First-principles data

rVV10 run on trigonal WMo2VSe8 (space group P3m1) finished: bulk modulus = 48 GPa
MACE-MPA-0 (machine-learned potential) run on rhombohedral NaAl2TaO6 (space group R-3) finished: bulk modulus = 135 GPa
MACE-MPA-0 (machine-learned potential) run on Na3Cu3Sb2Se2S6 (space group P1) finished: bulk modulus = 37 GPa
DFT (PBEsol) run on hexagonal RbAlPH (space group P63mc) finished: bulk modulus = 41 GPa